Crystal & Symmetry & Theory & Result \\
\hline
LiAgS & Cmme & DFT-r2SCAN & mean electron mass 0.49 m_e \\
WCr$_8$ & I4/mmm & DFT-r2SCAN & states at the Fermi level per eV per atom of its element (W 5d) 0.14; states at the Fermi level per eV per atom of its element (Cr 3d) 0.10 \\
Bi$_2$SeS$_2$ & R$\bar{3}$m & r²SCAN+rVV10 & distance to the next valence band 0.43 eV \\
Ge2V2O7 & C2/c & r²SCAN+U & field gradient Vzz (Ge) -3.93 ×10²¹ V/m²; field gradient's asymmetry (Ge) 0.21; quadrupole coupling size (Ge) 18.6 MHz; highest NQR line (Ge) 3.09 MHz; field gradient Vzz (V) 9.33 ×10²¹ V/m²; field gradient's asymmetry (V) 0.84 \\